First-principles data

| compound | space group | case | functional | remark | formation energy [eV per atom] |
|---|---|---|---|---|---|
| GaCaSbS | R3m, No. 160 | - | r2SCAN meta-GGA | - | -1.07 |
| SnGeS3 | P-31m, No. 162 | - | DFT-LDA | - | -0.40 |
| NbAg3SeTe3 | Ima2, No. 46 | ordering with Cm symmetry, 42% of pairs unlike | r2SCAN meta-GGA | - | -0.36 |
| NiLaAs | P6_3/mmc, No. 194 | - | rMS-RPBEl | - | -1.10 |
| VFeGa | I4mm | - | PET-OMat-S (machine-learned potential) | - | -0.20 |
| chalcopyrite lithium gallium diselenide | - | - | DFT-LDA | doubtful: it includes the strain energy of another functional's geometry | -0.91 |
| Ni2Y | Fd-3m, No. 227 | - | GGA-PBEsol | - | -0.44 |
| NbLiS2 | P-6m2, No. 187 | - | HSE06 hybrid DFT | - | -1.45 |